Calculations on the reaction Si-CH3 + NH3 → Si-NH2 + CH4 of one molecule with one Si-CH3 bond in hydrogenated amorphous silicon carbonitride (SiCN:H) with 39% H (modelled as Si36N22C28H54) (at one 1.86 Å bond picked for a low transition state, with the attacked Si bonded to 2 N and 2 C, and the leaving C to 3 H and 1 Si at angles of 110°, 111° and 112° to the bond, at the transition state) with r²SCAN+rVV10 (remark: the glass is a bond-switching model) yield a Bader charge of the attacked Si of 2.97 e, a Bader charge of the leaving C of -0.54 e, a Bader charge of the molecule's N of -1.50 e and a Bader charge of the transferred H of 0.45 e.